DFT results

1. amorphous HfO2 film surface with an areal OH density of 6.7/nm², reaction GaCl3 → GaCl2* + Cl* at a full inhibitor layer of (dimethylamino)trimethylsilane (bound by SiMe3(NMe2) + H* → SiC3H9* + C2H7N; 2.5 per nm²), in-plane cell area 1.19 nm², pressure of the gas 10 Pa: transition-state theory on r²SCAN+rVV10 (remark: not checked against measurements; one patch of a glass that a learned potential made; with estimated vibrations) log10 of the prefactor of the reaction from the adsorbed state in s⁻¹ (250 °C) 13.1, log10 of the rate constant of the reaction from the adsorbed state in s⁻¹ (250 °C) 0.8
2. pristine Cu(111), reaction AlHMe2 → AlHMe* + Me* (AlHMe2 = hydridodimethylaluminium) at a full inhibitor layer of aniline (bound by aniline → C6H6N* + ½ H2; 5.4 per nm²), in-plane cell area 1.48 nm², pressure of the gas 10 Pa: transition-state theory on r²SCAN+rVV10 (remark: not checked against measurements; an inhibitor lifts off the surface, over an unknown barrier; from a constrained structure, not a true saddle; includes a rearrangement of the surface; other bonds change too; the inhibitors move aside, over an unknown barrier; the top may be a constrained point on the way into the layer; with estimated vibrations) log10 of the prefactor of the reaction from the adsorbed state in s⁻¹ (250 °C) 13.0, log10 of the rate constant of the reaction from the adsorbed state in s⁻¹ (250 °C) 5.0
3. Si0.5Ge0.5(100) with OH on the Si end and H on the Ge end of each dimer, placed on alternate sides of the row, reaction HfCl4 → HfCl3* + Cl* (opening one of the surface's Si-Si bonds), in-plane cell area 1.22 nm², pressure of the gas 10 Pa: transition-state theory on r²SCAN+rVV10 (remark: this method missed its lab check on sticking probabilities; a lower path may exist; one random arrangement of the alloy; with estimated vibrations) log10 of the prefactor of the reaction from the adsorbed state in s⁻¹ (250 °C) 12.8, log10 of the rate constant of the reaction from the adsorbed state in s⁻¹ (250 °C) -13.3
4. pristine Ru(0001), reaction [C4H11O3Si]H* + Ru(EtCp)2 → [C4H11O3Si]Ru(EtCp)* + EtCpH (Ru(EtCp)2 = bis(ethylcyclopentadienyl)ruthenium) at a full inhibitor layer of butyltrihydroxysilane (bound by Si(nBu)(OH)3 → SiC4H11O3* + ½ H2; 5.1 per nm²), in-plane cell area 1.57 nm², pressure of the gas 10 Pa: transition-state theory on r²SCAN+rVV10 (remark: not checked against measurements; from a constrained structure, not a true saddle; with estimated vibrations) log10 of the prefactor of the reaction from the adsorbed state in s⁻¹ (250 °C) 12.8, log10 of the rate constant of the reaction from the adsorbed state in s⁻¹ (250 °C) -32.8
5. clean TiN (100) facet, reaction [C5H7O2]* + Mo(cht)(CO)3 → [C5H7O2]Mo(cht)(CO)2* + CO (Mo(cht)(CO)3 = tricarbonyl(cycloheptatriene)molybdenum) at a full inhibitor layer of acetylacetone (enol) (bound by Hacac → C5H7O2* + ½ H2; 3.4 per nm²), in-plane cell area 1.78 nm², pressure of the gas 10 Pa: transition-state theory on r²SCAN+rVV10 (remark: not checked against measurements; from a constrained structure, not a true saddle; its electronic state is in doubt; with estimated vibrations) log10 of the prefactor of the reaction from the adsorbed state in s⁻¹ (250 °C) 10.8, log10 of the rate constant of the reaction from the adsorbed state in s⁻¹ (250 °C) -38.7
6. pristine W(110), reaction [C2H5O]* + HfI4 → I* + [C2H5O]HfI3 at a full inhibitor layer of ethanol (bound by EtOH → C2H5O* + ½ H2; 6.7 per nm²), less one molecule per cell,, in-plane cell area 1.48 nm², pressure of the gas 10 Pa: transition-state theory on r²SCAN+rVV10 (remark: not checked against measurements; from a constrained structure, not a true saddle; the reference layer relaxed to a lower form; the top may be a constrained point on the way into the layer; with estimated vibrations) log10 of the prefactor of the reaction from the adsorbed state in s⁻¹ (250 °C) 12.1, log10 of the rate constant of the reaction from the adsorbed state in s⁻¹ (250 °C) -3.4
7. dried non-crystalline SiO2 featuring exposed, strained Si sites and free OH groups at an areal density of 1.4 nm⁻², reaction [C4H9S]* + Ru(tmm)(CO)3 → [C4H9S]Ru(tmm)(CO)2* + CO (Ru(tmm)(CO)3 = tricarbonyl(trimethylenemethane)ruthenium) at a full inhibitor layer of butanethiol (bound by BuSH → C4H9S* + H*; 0.7 per nm²), in-plane cell area 1.45 nm², pressure of the gas 10 Pa: transition-state theory on r²SCAN+rVV10 (remark: not checked against measurements; an unconfirmed saddle; one patch of a glass that a learned potential made; the slab has a lower form; with estimated vibrations) log10 of the prefactor of the reaction from the adsorbed state in s⁻¹ (250 °C) 12.6
8. pristine Mo(110), reaction Ru(cymene)(chd) → Ru(cymene)* + chd* (Ru(cymene)(chd) = (1,3-cyclohexadiene)(p-cymene)ruthenium), in-plane cell area 1.12 nm², pressure of the gas 10 Pa: transition-state theory on r²SCAN+rVV10 (remark: this method missed its lab check on sticking probabilities; a higher saddle may lie on the way; crowded by its periodic images; the adsorbed molecule has a nearly broken bond; with estimated vibrations) log10 of the prefactor of the reaction from the adsorbed state in s⁻¹ (250 °C) 12.4, log10 of the rate constant of the reaction from the adsorbed state in s⁻¹ (250 °C) -6.5
9. wurtzite CoO(0001) with 5.7 bridging OH per nm² (a model of native cobalt oxide), reaction O-H* + HfCl4 → O-HfCl3* + HCl at a full inhibitor layer of butanethiol (bound by BuSH + OH* → C4H9S* + H2O; 5.7 per nm²), less one molecule per cell,, in-plane cell area 1.40 nm², pressure of the gas 10 Pa: transition-state theory on r²SCAN+rVV10 (remark: not checked against measurements; from a constrained structure, not a true saddle; the top may be a constrained point on the way into the layer; with estimated vibrations) log10 of the prefactor of the reaction from the adsorbed state in s⁻¹ (250 °C) 13.5, log10 of the rate constant of the reaction from the adsorbed state in s⁻¹ (250 °C) 1.3
10. pristine Pt(111), reaction Ru(tmm)(CO)3 → Ru(tmm)(CO)2* + CO* (Ru(tmm)(CO)3 = tricarbonyl(trimethylenemethane)ruthenium) at a full inhibitor layer of pyridine (bound by pyridine → C5H4N* + ½ H2; 4.2 per nm²), in-plane cell area 1.67 nm², pressure of the gas 10 Pa: transition-state theory on r²SCAN+rVV10 (remark: not checked against measurements; an unconfirmed saddle; with estimated vibrations) log10 of the prefactor of the reaction from the adsorbed state in s⁻¹ (250 °C) 11.8, log10 of the rate constant of the reaction from the adsorbed state in s⁻¹ (250 °C) -5.9
11. a-Si3N4 surface bearing 4.3 NH2 groups and 4.3 NH groups per nm², reaction N-H* + HfCp(NMe2)3 → N-Hf(C5H5)(NMe2)2* + HNMe2 (HfCp(NMe2)3 = (cyclopentadienyl)tris(dimethylamido)hafnium) at a full inhibitor layer of octylphosphonic acid (bound by OctPO3H2 + NH2* → PC8H18O3* + NH3; 4.3 per nm²), less one molecule per cell,, in-plane cell area 1.16 nm², pressure of the gas 10 Pa: transition-state theory on r²SCAN+rVV10 (remark: not checked against measurements; from a constrained structure, not a true saddle; its edge-sharing tetrahedra may be unusually reactive; one patch of a glass that a learned potential made; the reference layer relaxed to a lower form; the slab has a lower form; with estimated vibrations) log10 of the prefactor of the reaction from the adsorbed state in s⁻¹ (250 °C) 11.0, log10 of the rate constant of the reaction from the adsorbed state in s⁻¹ (250 °C) -49.9
12. amorphous Al2O3 film surface with an areal OH density of 7.2/nm², reaction O-[C4H12NSi]* + Mo(NtBu)2(NMe2)2 → O-Mo(NtBu)2(NMe2)* + [C4H12NSi]NMe2 (Mo(NtBu)2(NMe2)2 = bis(tert-butylimido)bis(dimethylamido)molybdenum) at a full inhibitor layer of bis(dimethylamino)dimethylsilane (bound by SiMe2(NMe2)2 + H* → SiC4H12N* + C2H7N; 1.8 per nm²), less one molecule per cell,, in-plane cell area 1.11 nm², pressure of the gas 10 Pa: transition-state theory on r²SCAN+rVV10 (remark: not checked against measurements; an unconfirmed saddle; crowded by its periodic images; one patch of a glass that a learned potential made; other bonds change too; the slab has a lower form; with estimated vibrations) log10 of the prefactor of the reaction from the adsorbed state in s⁻¹ (250 °C) 9.4, log10 of the rate constant of the reaction from the adsorbed state in s⁻¹ (250 °C) -5.9